First-principles data

When a nearest-neighbor Cd$_\text{Ga}$–S$_\text{P}$ pair in cubic gallium monophosphide (q = 0) is calculated with r²SCAN (remark: such values missed their lab check, which had only other elements; one k-point can split like atoms by about 0.3 eV), the initial-state Ga 2p binding-energy shift from the perfect crystal (mean over 3 atoms 3.0 Å from the defect's centre) is 0.46 eV, the initial-state P 2p binding-energy shift from the perfect crystal (mean over 3 atoms 3.1 Å from the defect's centre) is -0.42 eV, the initial-state P 2p binding-energy shift from the perfect crystal (mean over 2 atoms 4.0 Å from the defect's centre) is 0.10 eV, the initial-state P 2p binding-energy shift from the perfect crystal (mean over 3 atoms 4.8 Å from the defect's centre) is 0.10 eV and the initial-state Ga 2p binding-energy shift from the perfect crystal (mean over 3 atoms 4.9 Å from the defect's centre) is -0.13 eV. We ran r²SCAN on a nearest-neighbor C$_\text{As}$–Se$_\text{As}$ pair in ZB gallium monoarsenide (q = 0) (remark: such values missed their lab check, which had only other elements; one k-point can split like atoms by about 0.3 eV) and found that its initial-state Ga 2p binding-energy shift from the perfect crystal (one atom 1.3 Å from the defect's centre) is 0.27 eV, its initial-state Ga 2p binding-energy shift from the perfect crystal (mean over 2 atoms 2.8 Å from the defect's centre) is -0.08 eV, its initial-state Ga 2p binding-energy shift from the perfect crystal (mean over 2 atoms 3.3 Å from the defect's centre) is 0.34 eV, its initial-state Ga 2p binding-energy shift from the perfect crystal (one atom 3.8 Å from the defect's centre) is -0.10 eV, its initial-state Ga 2p binding-energy shift from the perfect crystal (one atom 4.3 Å from the defect's centre) is 0.45 eV and its initial-state Ga 2p binding-energy shift from the perfect crystal (mean over 2 atoms 5.8 Å from the defect's centre) is -0.12 eV. When a Ni$_\text{Ga}$ center in monoclinic gallium sesquioxide (defect charge +1, Ga site with CN = 6, host d(Ga–O) = 1.94–2.07 Å) is calculated with r²SCAN (remark: such values missed their lab check, which had only other elements), the initial-state Ga 2p binding-energy shift from the perfect crystal (mean over 4 atoms 3.1 Å from the defect's centre) is 0.44 eV, the initial-state Ga 2p binding-energy shift from the perfect crystal (mean over 3 atoms 3.3 Å from the defect's centre) is 0.39 eV and the initial-state Ga 2p binding-energy shift from the perfect crystal (mean over 2 atoms 3.4 Å from the defect's centre) is 0.45 eV. When a nearest-neighbor Li$_\text{Ga}$–Li$_\text{i}$ pair in wurtzite gallium mononitride [P6$_3$mc] (q = -1) is calculated with r²SCAN (remark: such values missed their lab check, which had only other elements), the initial-state Ga 2p binding-energy shift from the perfect crystal (mean over 2 atoms 2.8 Å from the defect's centre) is -0.28 eV, the initial-state Ga 2p binding-energy shift from the perfect crystal (mean over 2 atoms 2.9 Å from the defect's centre) is -0.41 eV, the initial-state Ga 2p binding-energy shift from the perfect crystal (one atom 3.3 Å from the defect's centre) is -0.52 eV, the initial-state Ga 2p binding-energy shift from the perfect crystal (mean over 2 atoms 3.7 Å from the defect's centre) is -0.65 eV, the initial-state Ga 2p binding-energy shift from the perfect crystal (one atom 3.8 Å from the defect's centre) is -0.64 eV and the initial-state Ga 2p binding-energy shift from the perfect crystal (one atom 3.9 Å from the defect's centre) is -0.21 eV.